Simulation summary

According to transition-state theory on rev-vdW-DF2//r²SCAN+rVV10, the reaction PH2(tBu) → C4H10P* + H* (by P-H scission, with the H going to the surface's O; PH2(tBu) = (tert-butyl)phosphine) on amorphous Al2O3 with 7.2 OH per nm² (1.11 nm² cell, gas at 10 Pa) (remark: this method missed its lab check on sticking probabilities; a lower path may exist; one patch of a glass that a learned potential made; the product can fall back, so it assumes a further step that takes 1 s; the slab has a lower form) has a log10 of the net rate per site in s⁻¹ at 150 °C, ignoring competing reactions of -17.7, a log10 of the net rate per site in s⁻¹ at 250 °C, ignoring competing reactions of -16.9, a log10 of the net rate per site in s⁻¹ at 350 °C, ignoring competing reactions of -16.3 and a log10 of the net rate per site in s⁻¹ at 450 °C, ignoring competing reactions of -15.9.

At the r2SCAN meta-GGA level, a Si dangling bond backed by two C and one N near the nitrided SiO2/4H-SiC(11-20) interface (0.6 Å into the 4H-SiC from interface 1, total charge 0, reaction: Si-H → bare Si + H in a nearby bond) (remark: one path at one site in one model; the bonds that change differ from those named; only H's modes are counted; the same calculation in HSE06 missed its lab check) shows a zero-point energy of the transition state minus that of the reactant state, with hydrogen of -0.056 eV, a zero-point correction to the forward migration or reaction barrier for ²H of -0.040 eV, a zero-point vibrational energy correction to the reverse activation barrier, ordinary hydrogen (¹H) of -0.086 eV, a zero-point energy correction to the reverse barrier for deuterium of -0.061 eV, a ΔE_ZPE (reaction, H) of 0.030 eV and a ΔE_ZPE (reaction, D) of 0.021 eV.

At the optB88-vdW//rev-vdW-DF2 level, the reaction Ru(CH2CHCHCH2)(PhEt)* → Ru(CH2CHCCH2)(PhEt)* + H* on Ru(10-15) (PhEt: ethylbenzene) (remark: the same calculation in rev-vdW-DF2 missed its lab check) shows an intrinsic activation energy of the surface step, from the adsorbed reactant of 0.78 eV and an apparent activation energy relative to the gas-phase reactant of -3.67 eV.

At the HSE06 hybrid DFT level, a tin-on-molybdenum substitution (Sn_Mo) in 2H-molybdenum diselenide (remark: a charge may not be stable) shows a most positive thermodynamically stable charge state of 1 e.

According to CCSD(T)//ωB97X-D3(BJ), the gas-phase ion-pair formation e⁻ + SiHBr3 → SiHBr2⁺ + Br⁻ + e⁻ (remark: not checked against measurements) has a thermochemical threshold Eth(0 K) of 8.21 eV.

According to r²SCAN+rVV10, a free-standing (100) slab of tetragonal (P42/nmc) ZrO2 with 8 cation layers (indexed on a 3.6 × 3.6 × 5.2 Å cell, with 1 NH3 taken up on each face per 37 Å² cell) (remark: not checked against measurements; it may have no barrier to the lower form; sensitive to the arrangement of H; only metastable) has an average Bader charge per cation in cation layer 1 from the higher-E_vac surface of 2.63 e, an average Bader charge per cation in cation layer 2 from the higher-E_vac surface of 2.67 e, an average Bader charge per cation in cation layer 3 from the higher-E_vac surface of 2.69 e, an average Bader charge per cation in cation layer 4 from the higher-E_vac surface of 2.69 e, an average Bader charge per cation in cation layer 5 from the higher-E_vac surface of 2.69 e and an average Bader charge per cation in cation layer 6 from the higher-E_vac surface of 2.68 e.

According to harmonic transition-state theory on r²SCAN+rVV10//rev-vdW-DF2, the bond scission of adsorbed Ti(C2H5)F3 that gives TiF3* and C2H5* on the Al-terminated (110) surface of Al3Ti (remark: the same calculation in rev-vdW-DF2 missed its lab check on barriers; may include the slab's own magnetism) has a log10 of the reverse rate constant in s⁻¹ at 300 °C, per site at unit coverages of 9.9.

At the ωB97X-D3(BJ) level, gaseous ZnMe(OSiH3) (name: methyl(siloxo)zinc) shows a zero-point energy of 1.773 eV.

At the r²SCAN+rVV10 level, antipolar orthorhombic Pbca Hf0.5Zr0.5O2 with a carbon cation fraction of 3.12% (stress-free, one quasi-random Zr16Hf15CO64 cell) shows an ECN(C) of 3.0, a mean interatomic distance from C to its bonded neighbors of 1.289 Å, an ECN(Hf) of 6.8, a mean interatomic distance from Hf to its bonded neighbors of 2.132 Å, an ECN(Zr) of 6.7 and a mean interatomic distance from Zr to its bonded neighbors of 2.145 Å.

At the r²SCAN+rVV10 level, single Re atom on free-standing ML 1H-MoS2 with an in-plane S divacancy, both vacancies in the top face at adjacent sites (where it lands from above) shows a Bader charge on the Re atom of 0.19 e, an atomic moment of rhenium by Hirshfeld analysis of 0.91 μB, a M_tot of 1 μB, a nearest-neighbor Re–Mo distance of 2.34 Å and a nearest-neighbor Re–S distance of 2.40 Å.

At the r²SCAN+rVV10 level, P42/nmc-phase Hf0.5Zr0.5O2 whose cation sites are 6.25% Y and whose O sites are 1.56% vacant, the vacancies compensating the dopant (clamped to the polar phase's (001) plane at 0% biaxial strain, in its own lowest orientation, one quasi-random Hf15Zr15Y2O63 cell) (remark: not checked against measurements; the tetragonal cell is distorted, and is tetragonal only on average) shows a direction-averaged optical permittivity of 4.82.

According to HISS + one-dimensional multiphonon theory with HSE06 coupling, Tc at the Ga position in GaP (net magnetization 0 μB (q = 0), 1 μB (q = -1)) (remark: from an extrapolated curve; other routes probably dominate; such values missed their lab check badly, and real capture can be far faster) has a σn (direct multiphonon, 300 K, q = 0) of 5.2e-18 cm².